Calculations on BiCa3P (Pm-3m) with PET-OMat-S (machine-learned potential) yield a wavenumber of the lowest-lying optical phonon at the Brillouin zone centre (negative if imaginary) of 30.97 1/cm. Calculations on AlB4N5 (R3m) with PET-MAD-S 1.6 (machine-learned potential) yield a wavenumber of the lowest-lying optical phonon at the Brillouin zone centre (negative if imaginary) of 175.0 1/cm. With PET-OMAD-S (machine-learned potential), we obtain for t-HfO2 (-2% uniaxial strain along [001]) a wavenumber of the lowest-lying optical phonon at the Brillouin zone centre (negative if imaginary) of 103.4 1/cm. Calculations on AlGaP2 (P3m1) with PET-MAD-S 1.6 (machine-learned potential) yield a wavenumber of the lowest-lying optical phonon at the Brillouin zone centre (negative if imaginary) of 97.24 1/cm. Calculations on InSnSr (Pnma) with MACE-MPA-0 (machine-learned potential) yield a wavenumber of the lowest-lying optical phonon at the Brillouin zone centre (negative if imaginary) of 40.65 1/cm. Calculations on Ca2ZrTiO6 (Amm2) with DFT-PBEsol yield a wavenumber of the lowest-lying optical phonon at the Brillouin zone centre (negative if imaginary) of -58.01 1/cm and an orientationally averaged electronic relative permittivity εr,∞ of 4.743. With DFT (LDA), we obtain for HgZnS2 (R3m) (+2% biaxial strain in the (0001) plane) a wavenumber of the lowest-lying optical phonon at the Brillouin zone centre (negative if imaginary) of 38.36 1/cm. With REBO (force field), we obtain for an atomically thin sheet of MoS2 (+1.5% uniaxial strain in its plane, at right angles to a shortest lattice vector) a wavenumber of the lowest-lying optical phonon at the Brillouin zone centre (negative if imaginary) of 281.8 1/cm. Calculations on CdPb4Se3Te2 (Cm) with GFN1-xTB (tight binding) yield a wavenumber of the lowest-lying optical phonon at the Brillouin zone centre (negative if imaginary) of 38.10 1/cm. Calculations on Al6CuNi4Pt (Pm) with PET-OMat-S (machine-learned potential) yield a wavenumber of the lowest-lying optical phonon at the Brillouin zone centre (negative if imaginary) of 75.47 1/cm. With PET-OMat-S (machine-learned potential), we obtain for CoS2Se2V2 (Cm) a wavenumber of the lowest-lying optical phonon at the Brillouin zone centre (negative if imaginary) of 126.9 1/cm. Calculations on AsTa (I41md) with rev-vdW-DF2 yield a wavenumber of the lowest-lying optical phonon at the Brillouin zone centre (negative if imaginary) of 121.5 1/cm.